Simulation summary

GGA-PBEsol run on Al4 As2 P1 Sb1 [Pm], -2.25% (010) biaxial strain, out-of-plane dimension fixed finished: ⟨dNN⟩ = 2.406 angstrom, distance from phosphorus to the closest atom in its first coordination shell = 2.325 angstrom, distance from P to its farthest first-shell neighbor = 2.376 angstrom
GGA-PBE run on C3 N8 Sn3 [P-6], under 10 GPa pressure finished: V/N = 10.0 Å^3/atom
r²SCAN run on CdHg2SeTe2 [P3m1] finished: V/N = 33.3 Å^3/atom
revPBE run on Lu1 S1 [F-43m] (remark: doubtful: it includes the strain energy of another functional's geometry) finished: ΔE relative to the B1 phase = 304.3 meV atom⁻¹
GGA-PBEsol run on LiNbO3 [Pnma] finished: energy relative to the Pm-3m phase = -134.7 meV atom⁻¹
r²SCAN run on Cd1 Mg1 Se1 Te1 [Pmm2] finished: orientationally averaged effective hole mass (harmonic average) = 0.362 m₀
GGA-PBE run on wurtzite BAs [P63mc] finished: heat of formation = -0.01 eV/atom
GGA-PBE run on C1 Si1 [P6_3/mmc] (remark: doubtful: it includes the strain energy of another functional's geometry) finished: heat of formation = 0.52 eV/atom [measured: C1 Si1 (phase not stated): formation enthalpy = -0.338 eV/atom (298 K, marked uncertain)]
PET-OMAD-S (machine-learned potential) run on Ge1 Pd1 Pt1 Si1 [Cm] finished: G_Hill = 56.32 GPa, E_Hill = 151.2 GPa, maximum zone-centre vibrational frequency of the computational cell = 379.4 cm^-1, relative energy E_rel (reference: Pm ordering) = -4.960 meV atom⁻¹
PBE+D3(BJ) run on ordered Hf0.5Ti0.5I4 [P2] (remark: doubtful) finished: CBM effective mass = 2.17 m₀
r2SCAN+rVV10 run on C4 Ge1 Pb2 Si3 [P3m1], biaxial ε∥ = +0.75%, (0001) plane finished: mean density of states in a window of roughly ±0.2 eV centred on EF = 0.150 states/eV per atom
LDA run on Zr4Ti3N7 [C2/m] (remark: doubtful: it includes the strain energy of another functional's geometry) finished: heat of formation = -2.21 eV/atom
HSE06@PBE run on Cd3 Hg1 Te6 Zn2 [P3m1] finished: calculated energy gap = 0.96 eV
PET-OMAD-S (machine-learned potential) run on Cd1 S3 Se3 Sn3 Zn2 [P31m] (remark: without LO-TO splitting) finished: ω_max(Γ) = 293 cm^-1
HSE03 run on Ge1 Sb2 Se4 [I-4m2], under 1 GPa pressure (remark: doubtful: the step to a band edge, which was taken from another method's bands, may not hold here) finished: calculated energy gap = 0.00 eV
PBE+U+D3(BJ) run on Ag1 Au3 O2 [R-3m] finished: Debye temperature ΘD from the average sound velocity = 111.3 K